First-principles data

| formula | space group | functional | result |
|---|---|---|---|
| NaBaUN3 (sodium barium uranium nitride) | No. 15 | DFT-r2SCAN | volume per atom 17.9 Å^3/atom |
| RbK2PbF8 (rubidium potassium lead fluoride) | No. 10 | r2SCAN shifted to the HSE06 gap | energy at which direct absorption first reaches 1 per micrometre 4.58 eV; calculated absorption onset energy minus bandgap 0.28 eV; energy at which direct absorption first reaches 10 per micrometre 4.75 eV; α_direct at λ = 589 nm 0.00 per μm; ideal solar conversion efficiency of a 0.5 micron thick PV cell without phonon-assisted absorption 0.0 % |